monoclinic ZrCu3NaTeSeS2 (Cm) by LDA -> reciprocal of the direction-averaged inverse hole effective mass 0.647 m₀
Ti4Rh3 (R-3), neutral Rh-on-Ti antisite (next to 7 Rh and 1 Ti), 28-atom cell, Rh-rich by optB88-vdW (remark: doubtful: it includes the strain energy of another functional's geometry) -> defect formation energy -1.2 eV
monoclinic Mo5Ta11 (Pm), neutral Mo_Ta (site 2 of 8), 32-site supercell by r²SCAN -> maximum host-atom displacement Δr_max 0.046 angstrom
triclinic SnPb7S6Se2 (P-1), Ge_Pb (next to 5 S and 1 Se), 1 of 14 replaced by HSE06 (remark: doubtful: it includes the strain energy of another functional's geometry) -> substitution energy 0.9 eV